compound; space group; case; method; surface formation energy [J/m²]
CaMn(BO₃)₂; R-3, rhombohedral; (10-14) facet, top layer O, then O and B; r²SCAN+U; 1.0